1. ordered WS0.75Se1.25 (P3m1), uniaxial strain ε = +1.5% along [0001]: r2SCAN+D3(BJ) mean transverse strain ε_trans -0.051 %
2. ordered TaW0.5Mo0.5Se4 (P3m1), uniaxial strain ε = -1.5% along [11-20]: PBE+D3(BJ) mean transverse strain ε_trans 0.256 %
3. LiBS2 (P3m1), uniaxial strain ε = +2% along [0001]: DFT (LDA) mean transverse strain ε_trans -0.220 %
4. Co2NiCu2 (P3m1), +0.75% uniaxial strain along [0001]: DFT-PBEsol mean transverse strain ε_trans -0.167 %
5. Sn2InCuP4 (I-4), uniaxial strain ε = +2.4% along [001]: DFT-PBEsol mean transverse strain ε_trans -0.821 %
6. ordered HfW0.5Mo1.5N3 (P3m1), uniaxial strain ε = +1.6% along [0001]: DFT (r2SCAN) mean transverse strain ε_trans -0.444 %
7. Ni4AgZn5 (P4/mmm), +0.75% uniaxial strain along [110]: DFT-PBE mean transverse strain ε_trans -0.299 %
8. ordered In0.875Ga0.125As0.125Sb0.875 (R3m), uniaxial strain ε = +2.4% along [0001]: DFT-PBE mean transverse strain ε_trans -0.499 %
9. La2YLuO6 (P3m1), +0.5% uniaxial strain along [0001]: DFT-PBE mean transverse strain ε_trans -0.113 %
10. Sc3InGaN5 (I4mm), +0.5% uniaxial strain along [001]: DFT-PBEsol mean transverse strain ε_trans -0.128 %
11. Al4In3P3As4 (R3m), uniaxial strain ε = -0.8% along [0001]: DFT-PBEsol mean transverse strain ε_trans 0.186 %
12. Sn2TiS2Se4 (P3m1), uniaxial strain ε = -1% along [11-20]: PBE+D3(BJ) mean transverse strain ε_trans 0.260 %